Simulation summary

crystal & symmetry & system & theory & remark & result \\
\hline
orthorhombic Bi$_2$S$_2$Se & Immm & (1 0 0)-oriented surface, 12.2 Å slab & r2SCAN & doubtful: the cells may differ in a second way, such as a distortion that only some of them made, so their differences needn't come from the stated change & γ$_{surf}$ 0.26 J m⁻² \\
trigonal Sr$_2$Ag$_2$PBi & P3m1 & - & N12 & - & calculated band-gap energy 0.00 eV \\
rhombohedral LaH$_2$I & R$\bar{3}$m & sheet, 2-layer & HSE06+D3 & - & calculated E$_g$ (direct) 3.458 eV; hole eff. mass (directional harmonic avg.) 0.932 mₑ \\
tetragonal TiNb$_2$Si$_2$ & P4/mbm & - & PET-MAD-S 1.6 (machine-learned potential) & - & ΔE$_f$ -0.80 eV per atom \\
tetragonal In$_4$SbTe$_3$ & I4/mmm & (1 0 0)-oriented surface, 15.3 Å slab & r2SCAN & - & γ$_{surf}$ 0.27 J m⁻² \\
tetragonal AgHg$_2$AlTe$_4$ & I$\bar{4}$2m & - & rev-vdW-DF2 & - & calculated E$_{gap}$ (HOMO-LUMO) 0.085 eV \\
orthorhombic Pt$_4$Pd$_5$Zn & Pmmm & (1 1 0)-oriented surface, 9.0 Å slab & PET-MAD-S 1.6 (machine-learned potential) & - & γ$_{surf}$ 1.58 J m⁻² \\
rhombohedral RbGdO$_2$ & R$\bar{3}$m & (11$\bar{2}$0)-oriented surface, 3.5 Å slab & HISS & - & magnetization M 1.75 μB per atom \\